Formula  Case  Method  Remark  Result
Mo(110) with a terrace Cl density of 0.9 per nm²  etch step *MoOCl2 + *Cl → MoOCl3(g) (the Mo is an adatom, and takes Cl from the terrace), 1.12 nm² cell  rev-vdW-DF2//r2SCAN+rVV10  not checked against measurements; the open-shell product is less sure  ΔE_rxn (to separated products) 5.77 eV
HCOOH* → HCOO* + H* on Rh(111)  -  rev-vdW-DF2  not checked against measurements  reaction energy for separately adsorbed reactants and products -0.62 eV